HSE06 ΔSCF on r2SCAN geometries predicts that the Al_{Zr}–V_{O} pair in baddeleyite (ZrO2) (charge -1, on the O site with 4 Zr at 2.15 to 2.27 Å, atom: Zr with 6 O at 2.07 to 2.30 Å, 2.1 Å from the defect) (remark: such values missed their lab check, which had only other elements) has a core-level Zr 3d binding-energy shift (relative to the perfect crystal) of -1.41 eV.
r2SCAN ΔSCF on HSE06 geometries predicts that a Zr atom (bonded to 7 O at 2.03 to 2.26 Å; 5.4 Å from the defect's centre; 6.3 Å into the orthorhombic Hf0.5Zr0.5O2 from the interface) at interstitial H (charge +1; 2.2 Å into the orthorhombic Hf0.5Zr0.5O2 from the interface) in a stack of o-Hf0.5Zr0.5O2(100) on a-SiO2 (remark: atoms' shifts narrowly missed their lab check; one small model of the interface; the alloy is an ordered stand-in) has a core-level Zr 3d binding-energy shift (relative to the same atom without the defect) of 0.15 eV.